Task: estimate the hybrid DFT (HSE06) result for rhombohedral S6 Se1 Sn4 Te1 (#160).
Answer: calculated smallest direct gap 1.013 eV

Q: What does DFT-PBEsol give for monoclinic lithium hydroselenide (LiHSe) (#9)?
A: The mean electronic relative permittivity is 3.735 and the long-wavelength refractive index (mean over directions) is 1.933.

Task: estimate the LDA (VWN) result for tetragonal Au1 H3 Rb1 (#139).
Answer: calculated band gap 2.29 eV

Task: estimate the DFT (r2SCAN) result for tetragonal Ag1 Ca1 La1 Y1 (#99).
Answer: volume 31.5 Å³/atom

Q: What does AM05 give for monoclinic Cd2 P3 Sb1 Sn2 (#5) (remark: doubtful: it includes the strain energy of another functional's geometry)?
A: The formation energy is -0.05 eV/atom.

Q: What does DFT (r2SCAN) give for monoclinic Al1 In1 N3 Sc1 (#12)?
A: The formation energy is -1.06 eV/atom.

Task: estimate the DFT-PBEsol result for monoclinic Bi2 K1 Li2 Rb3 (#6).
Answer: shear modulus (Hill average) 6.84 GPa, Young's modulus (Hill average) 17.47 GPa, highest zone-centre vibration of the computed cell 410.5 cm⁻¹, energy of mixing from Rb2LiBi and K2LiBi in the Cmcm structure 1.978 meV/atom, Poisson's ratio (Hill average) 0.276 and longitudinal speed of sound in a polycrystal 2.396 km/s

Q: What does HSE12s give for tetragonal Ge1 S5 Sr4 (#79) (under 2 GPa) (remark: without LO-TO splitting)?
A: The highest zone-center phonon frequency is 280 cm-1.

Task: estimate the DFT (LDA) result for tetragonal O4 Sn1 Ti1 (#119).
Answer: volume 12.3 Å³/atom

Task: estimate the DFT (LDA) result for hexagonal Co1 N2 Si1 (#194).
Answer: volume 9.2 Å³/atom

Task: estimate the hybrid DFT (HSE06) result for hexagonal Al2 Cu1 Ni1 (#187).
Answer: volume 13.0 Å³/atom

Q: What does WC give for L21 YAu2In (remark: doubtful)?
A: The mean Fermi velocity is 8.367 10⁵ m/s.

Task: estimate the r2SCANh result for MgCaO2 (R-3m) (-1.6% biaxial strain in the (0001) plane).
Answer: calculated smallest direct gap 6.268 eV

Task: estimate the PET-OMat-S (machine-learned potential) result for orthorhombic Ge4 Nb1 Ti4 Zr3 (#38).
Answer: bulk modulus 130 GPa

Q: What does DFT-PBEsol give for trigonal Ca1 Ga1 Ge1 H1 (#156)?
A: The formation energy is -0.49 eV/atom.

Q: What does DFT-PBEsol give for tetragonal Ga2 Se2 Te1 (#109) (-4.5% (110) biaxial strain, out-of-plane dimension fixed)?
A: The energy relative to the unstrained cell is 22.12 meV/atom and the mean in-plane stress, positive in tension is -2.932 GPa.